Task: estimate the HISS result for Fe7GaAl4 in P-3m1.
Answer: theoretical band gap 0.00 eV

Task: estimate the LDA result for Zr8C5N3 in R-3m.
Answer: density of states within about 0.4 eV of the Fermi level 0.238 states/eV per atom

Q: What does r2SCAN give for cadmium substituting for copper (CdCu) (site 2 of 3) in Cu2O3 (copper sesquioxide) in Cmmm (1 of 12 replaced)?
A: The lattice constant a is 7.711 Å, the lattice constant b is 9.583 Å, the lattice constant c is 2.817 Å, the mean distance from the doped site to its 4 nearest neighbours is 2.060 Å and the change in volume per atom is 5.351 %.

Task: estimate the r2SCAN result for Sr2ScSbO6 in C2/m.
Answer: lattice constant a 9.831 Å, lattice constant b 5.685 Å and lattice constant c 5.717 Å

Q: What does HSE06 give for tantalum substituting for indium (TaIn) in w-indium mononitride (1 of 18 replaced)?
A: The theoretical widest gap near the Fermi level is 0.693 eV and the theoretical gap between filled and empty levels is 0.000 eV.
In experiments on undoped InN (P63mc), the band gap is 0.7 eV (300 K, direct).

Q: What does AM05 give for Hf3Ni2Si4 in C2/m (remark: doubtful: it includes the strain energy of another functional's geometry)?
A: The formation energy is -0.88 eV/atom.

Task: estimate the HSE06 result for the (001) surface of Ca8PtIn2 in C2/m (film thickness 13.5 Å).
Answer: density of states within about 0.2 eV of the Fermi level 0.743 states/eV per atom

Task: estimate the PBEsol result for the (100) surface of LaCuGa3 in I4mm (film thickness 6.4 Å).
Answer: surface energy 1.26 J/m2

Task: estimate the HSE06 result for Br substituting for S (site 2 of 3) in Pb2SSe in Pm (1 in 6) (remark: doubtful).
Answer: substitution energy 0.20 eV

Q: What does BEEF-vdW give for SrNiGe2 in R-3m?
A: The density of states within about 0.2 eV of the Fermi level is 0.329 states/eV per atom and the mean Fermi velocity is 6.653 10⁵ m/s.

Task: estimate the vdW-DF2 result for a neutral S vacancy (next to 4 Ni) in CoNi5S8 in I-4m2 (28-atom cell, from the pure elements) (remark: doubtful: it includes the strain energy of another functional's geometry).
Answer: formation energy 0.85 eV

Q: What does r2SCAN give for the (100) surface of AgGaO2 in Pna21 (13.6 Å film)?
A: The electron affinity is 5.23 eV.